Calculated properties

| Compound | System | Functional | Remark | Initial-state oxygen 1s core-electron binding energy minus its mean value in the film without defects [eV] | Initial-state O 1s core-level shift (CLS) from the same atom's binding energy in the pristine structure [eV] |
|---|---|---|---|---|---|
| amorphous InGaO_x (In/Ga = 2/1) | O atom (neighbours Ga at 1.88 Å (which has 4 O), In at 2.09 Å (5 O), In at 2.13 Å (5 O); 2.59 Å from the defect) at an O vacancy (charge +2; the missing O was bonded to 4 In; nearest metals In at 2.1 Å, In at 2.2 Å, In at 2.4 Å, In at 2.7 Å and In at 3.2 Å) | r²SCAN | not checked against measurements; a learned potential made the glass; without the cell's charged background, about 0.2 eV higher per unit of positive charge; with the core hole its sign may differ | 0.29 | 0.69 |
| amorphous InGaO_x (In/Ga = 1/2) | O atom (bonded to 1 In and 2 Ga; 3.37 Å from the defect) at interstitial H (charge -1; as a hydroxyl; nearest metals Ga at 2.5 Å, In at 2.6 Å, Ga at 2.8 Å, In at 2.9 Å and Ga at 2.9 Å) | r²SCAN | not checked against measurements; a learned potential made the glass; metals trap two of the electrons, and in HSE06 such forms are almost never as stable as charge +1; includes a lasting rearrangement of the glass; without the cell's charged background, about 0.2 eV higher per unit of positive charge; with the core hole its sign may differ | 0.73 | 0.21 |
| amorphous GaZnO_x (Ga/Zn = 2/1) | O atom (bonded to 2 Ga and 1 Zn; 2.58 Å from the defect) at an O vacancy with one H 2.8 Å away (charge -1; as H on metal; the missing O was bonded to 2 Ga and 1 Zn; the metals nearest to the vacant site are Ga at 1.5 Å, Ga at 1.5 Å, Zn at 2.6 Å, Ga at 3.5 Å and Zn at 3.5 Å) | r²SCAN | not checked against measurements; a learned potential made the glass; metals trap two of the electrons; without the cell's charged background, about 0.2 eV higher per unit of positive charge; with the core hole its sign may differ | -0.31 | -0.06 |
| amorphous indium gallium zinc oxide with an atomic ratio of In:Ga:Zn = 4:1:1 | O atom (bonded to 4 In; 2.89 Å from the defect) at an O vacancy holding two H (charge +2; as one H on metal and a hydroxyl; the missing O was bonded to 3 In and 1 Zn; nearest metals In at 2.1 Å, In at 2.3 Å, Zn at 2.3 Å, In at 2.6 Å and Ga at 3.3 Å) | r²SCAN | not checked against measurements; a learned potential made the glass; without the cell's charged background, about 0.2 eV higher per unit of positive charge; with the core hole its sign may differ | 0.13 | 0.14 |
| amorphous GaZnO_x (Ga/Zn = 5/1) | O atom (bonded to 3 Ga and 1 Zn; 3.13 Å from the defect) at interstitial H (charge -1; as a hydroxyl; nearest metals Ga at 2.4 Å, Ga at 2.5 Å, Ga at 2.6 Å, Ga at 2.6 Å and Ga at 2.9 Å) | r²SCAN | not checked against measurements; a learned potential made the glass; metals trap two of the electrons; includes a lasting rearrangement of the glass; without the cell's charged background, about 0.2 eV higher per unit of positive charge; with the core hole its sign may differ | 0.56 | 0.28 |
| amorphous indium gallium zinc oxide with an atomic ratio of In:Ga:Zn = 3:1:1 | O atom (of a hydroxyl; neighbours Zn at 2.01 Å (which has 4 O), In at 2.12 Å (4 O), Zn at 2.18 Å (5 O); H at 1.013 Å; 1.01 Å from the defect) at interstitial H (charge -1; as a hydroxyl; nearest metals In at 2.3 Å, Zn at 2.3 Å, Zn at 2.6 Å, In at 2.7 Å and In at 2.8 Å) | r²SCAN | not checked against measurements; a learned potential made the glass; it may ionize in a larger cell; metals trap two of the electrons, and in HSE06 such forms are almost never as stable as charge +1; without the cell's charged background, about 0.2 eV higher per unit of positive charge; with the core hole its sign may differ | 1.02 | 1.10 |
| amorphous In-Ga-Zn oxide (In:Ga:Zn = 1:2:1) | O atom (bonded to 1 In, 1 Ga and 1 Zn; 3.78 Å from the defect) at an O vacancy holding one H (charge +1; as H on metal; the missing O was bonded to 1 In and 2 Ga; nearest metals Ga at 1.7 Å, In at 2.7 Å, Ga at 2.9 Å, Ga at 3.0 Å and Zn at 3.1 Å) | r²SCAN | not checked against measurements; a learned potential made the glass; without the cell's charged background, about 0.2 eV higher per unit of positive charge; with the core hole its sign may differ | -0.62 | -0.09 |
| amorphous In-Ga-Zn oxide (In:Ga:Zn = 2:3:1) | O atom (bonded to 1 In, 2 Ga and 1 Zn; to 1 In, 1 Ga and 1 Zn without the defect; 3.61 Å from the defect) at an O vacancy holding one H (charge -1; as H on metal; the missing O was bonded to 1 In, 2 Ga and 1 Zn; nearest metals Zn at 1.6 Å, Ga at 2.0 Å, Ga at 2.1 Å, In at 2.5 Å and Ga at 2.9 Å) | r²SCAN | not checked against measurements; a learned potential made the glass; it may ionize in a larger cell; metals trap two of the electrons, and in HSE06 such forms are almost never as stable as charge +1; without the cell's charged background, about 0.2 eV higher per unit of positive charge; with the core hole its sign may differ | -0.29 | 0.18 |
| amorphous InGaO_x (In/Ga = 3/1) | O atom (bonded to 2 In and 1 Ga; 3.95 Å from the defect) at interstitial H (charge -1; as a hydroxyl; nearest metals Ga at 2.3 Å, In at 2.4 Å, Ga at 2.6 Å, In at 2.6 Å and In at 3.4 Å) | r²SCAN | not checked against measurements; a learned potential made the glass; it may ionize in a larger cell; metals trap two of the electrons, and in HSE06 such forms are almost never as stable as charge +1; without the cell's charged background, about 0.2 eV higher per unit of positive charge; with the core hole its sign may differ | 0.07 | -0.13 |
| amorphous In-Ga-Zn oxide (In:Ga:Zn = 1:4:1) | O atom (bonded to 2 In and 1 Ga; 3.52 Å from the defect) at an O vacancy holding one H (charge -1; as H on metal; the missing O was bonded to 2 Ga and 1 Zn; nearest metals Ga at 1.5 Å, Ga at 1.5 Å, Zn at 2.1 Å, Zn at 3.5 Å and Zn at 3.6 Å) | r²SCAN | not checked against measurements; a learned potential made the glass; metals trap two of the electrons, and in HSE06 such forms are almost never as stable as charge +1; without the cell's charged background, about 0.2 eV higher per unit of positive charge; with the core hole its sign may differ | 0.17 | -0.07 |
| amorphous indium gallium zinc oxide with an atomic ratio of In:Ga:Zn = 1:3:6 | O atom (bonded to 1 Ga and 3 Zn; 3.77 Å from the defect) at interstitial H (charge +1; as a hydroxyl; nearest metals Ga at 2.4 Å, Ga at 2.5 Å, Zn at 2.8 Å, In at 3.4 Å and Zn at 3.5 Å) | r²SCAN | not checked against measurements; a learned potential made the glass; without the cell's charged background, about 0.2 eV higher per unit of positive charge; with the core hole its sign may differ | 0.47 | 0.01 |
| amorphous indium gallium zinc oxide with an atomic ratio of In:Ga:Zn = 5:1:6 | O atom (bonded to 3 In and 1 Zn; 2.65 Å from the defect) at an O vacancy holding one H (charge -1; as H on metal; the missing O was bonded to 3 In and 1 Ga; nearest metals In at 2.2 Å, In at 2.6 Å, Ga at 2.7 Å, In at 2.8 Å and In at 3.3 Å) | r²SCAN | not checked against measurements; a learned potential made the glass; it may ionize in a larger cell; metals trap two of the electrons, and in HSE06 such forms are almost never as stable as charge +1; without the cell's charged background, about 0.2 eV higher per unit of positive charge; with the core hole its sign may differ | 0.05 | -0.25 |
| amorphous indium gallium zinc oxide with an atomic ratio of In:Ga:Zn = 3:1:2 | O atom (bonded to 2 In, 1 Ga and 1 Zn; 3.43 Å from the defect) at an O vacancy (charge +2; the missing O was bonded to 4 In; nearest metals In at 2.3 Å, In at 2.4 Å, In at 2.5 Å, In at 2.6 Å and Ga at 3.5 Å) | r²SCAN | not checked against measurements; a learned potential made the glass; without the cell's charged background, about 0.2 eV higher per unit of positive charge; with the core hole its sign may differ | 0.84 | 0.18 |
| amorphous In-Ga-Zn oxide (In:Ga:Zn = 2:1:3) | O atom (bonded to 2 In and 2 Zn; 2.60 Å from the defect) at an O vacancy holding one H (charge -1; as H on metal; the missing O was bonded to 1 In and 3 Zn; nearest metals In at 1.6 Å, Zn at 2.0 Å, Zn at 2.0 Å, Zn at 2.2 Å and Zn at 3.1 Å) | r²SCAN | not checked against measurements; a learned potential made the glass; it may ionize in a larger cell; metals trap two of the electrons, and in HSE06 such forms are almost never as stable as charge +1; without the cell's charged background, about 0.2 eV higher per unit of positive charge; with the core hole its sign may differ | -0.17 | -0.33 |
| amorphous InGaO_x (In/Ga = 1/5) | O atom (bonded to 3 Ga; 3.51 Å from the defect) at an O vacancy (charge +2; the missing O was bonded to 3 Ga; nearest metals Ga at 1.7 Å, Ga at 2.1 Å, Ga at 2.2 Å, Ga at 2.5 Å and Ga at 3.3 Å) | r²SCAN | not checked against measurements; a learned potential made the glass; without the cell's charged background, about 0.2 eV higher per unit of positive charge; with the core hole its sign may differ | -0.19 | -0.28 |
| amorphous InZnO_x (In/Zn = 1/2) | O atom (bonded to 2 In and 1 Zn; 2.92 Å from the defect) at an O vacancy holding one H (charge -1; as H on metal; the missing O was bonded to 3 In and 1 Zn; nearest metals In at 2.2 Å, In at 2.2 Å, Zn at 2.3 Å, In at 2.3 Å and In at 3.1 Å) | r²SCAN | not checked against measurements; a learned potential made the glass; it may ionize in a larger cell; metals trap two of the electrons, and in HSE06 such forms are almost never as stable as charge +1; without the cell's charged background, about 0.2 eV higher per unit of positive charge; with the core hole its sign may differ | -0.51 | 0.07 |